Calculated properties

IrPt6Pd (space group P4/mmm, #123), neutral V_Ir, supercell size: 32 atoms / optB88-vdW / density of states within about 0.4 eV of the Fermi level 1.450 states/eV per atom
Ca3Pt6B2Si (space group C2/m, #12), neutral V_Ca (20-fold site), supercell size: 36 atoms / HSE06 / density of states within about 0.4 eV of the Fermi level 0.250 states/eV per atom
Ta2Ru5As (space group Pbam, #55), Nb_Ta, substituted fraction x = 1/8 / HSE06 / density of states within about 0.4 eV of the Fermi level 0.284 states/eV per atom
Ca4RhPd3 (space group P4/mmm, #123), neutral V_Rh, supercell size: 32 atoms / PBEsol / density of states within about 0.4 eV of the Fermi level 0.388 states/eV per atom
Sr8ZnBi5 (space group I-4, #82), neutral H_i, supercell size: 28 atoms / LDA / density of states within about 0.4 eV of the Fermi level 0.338 states/eV per atom
ZrNiSi (space group P4/nmm, #129), Al_Ni, substituted fraction x = 1/8 / BLYP / density of states within about 0.4 eV of the Fermi level 0.558 states/eV per atom
CaRh2GaSi (space group I4mm, #107), Sn_Ga, substituted fraction x = 1/5 / r2SCAN / density of states within about 0.4 eV of the Fermi level 0.367 states/eV per atom
RuIn3 (space group Pnma) / r2SCAN / density of states within about 0.4 eV of the Fermi level 0.350 states/eV per atom
Sc5CuZn4 (space group P4/mmm, #123) / r2SCAN / density of states within about 0.4 eV of the Fermi level 0.739 states/eV per atom
LaAgAl4Ge2 (space group R-3m, #166), neutral Ge_Al (4-fold site), supercell size: 32 atoms / LAK / density of states within about 0.4 eV of the Fermi level 0.270 states/eV per atom
VTiCN (space group R3m), O substituting for N (next to 6 Ti), 1 in 8 / PBEsol / density of states within about 0.4 eV of the Fermi level 0.473 states/eV per atom
Hf2Ni (space group I4/mcm), Cu substituting for Ni, 12.5% Cu / r²SCAN+rVV10+SOC (remark: doubtful: the average over energy may be far from the value at the Fermi level itself, and can even change the other way) / density of states within about 0.4 eV of the Fermi level 1.000 states/eV per atom
Sc2Mn3Al (space group R-3m, #166), neutral V_Mn, supercell size: 24 atoms / r2SCAN / density of states within about 0.4 eV of the Fermi level 0.925 states/eV per atom
ordered Ge0.125Si0.875 (space group R-3m, #166), Mg_Si (next to 6 Si), substituted fraction x = 1/28 / HSE06 / density of states within about 0.4 eV of the Fermi level 0.398 states/eV per atom
Ba2In3Ga4Sn (space group C222, #21) / r2SCAN / density of states within about 0.4 eV of the Fermi level 0.291 states/eV per atom
Fe3CoNi12 (space group Amm2) / HISS (remark: doubtful: the run may have ended in a false, metastable or unconverged electronic or spin state) / density of states within about 0.4 eV of the Fermi level 0.169 states/eV per atom / spin polarisation near the Fermi level 19.59 %
TaSn2S4Se2 (space group P-3m1, #164), Pb_Sn, substituted fraction x = 1/8 / MS-B86bl / density of states within about 0.4 eV of the Fermi level 0.273 states/eV per atom
TiVCSi (space group Pmm2, #25), neutral C_i, supercell size: 32 atoms / LDA (remark: doubtful: the average over energy may be far from the value at the Fermi level itself, and can even change the other way) / density of states within about 0.4 eV of the Fermi level 0.603 states/eV per atom
Hf3Ta3W2C8 (space group P2/m, #10) / v2-sregTM / density of states within about 0.4 eV of the Fermi level 0.297 states/eV per atom
MnFe7Pt3Ni3 (space group P4mm, #99), Zn_Fe (site 6 of 7), Zn doping level: 14.3% / PBEsol / density of states within about 0.4 eV of the Fermi level 0.912 states/eV per atom / spin polarisation near the Fermi level -31.12 % / net spin moment of the cell 22 μB / largest spin moment on one atom 2.865 μB
Ca2AgPdZn (space group C2/c, #15) / TASK / density of states within about 0.4 eV of the Fermi level 0.446 states/eV per atom
RuIr (space group P-6m2) / HSE06 / density of states within about 0.4 eV of the Fermi level 0.698 states/eV per atom
ZnC (space group P63/mmc, #194), Ni_Zn, Ni doping level: 25% / HSE06 / density of states within about 0.4 eV of the Fermi level 0.209 states/eV per atom
La2CuO4 (space group Cmce, #64), Bi_Cu, substituted fraction x = 1/4 / PBEsol / density of states within about 0.4 eV of the Fermi level 0.146 states/eV per atom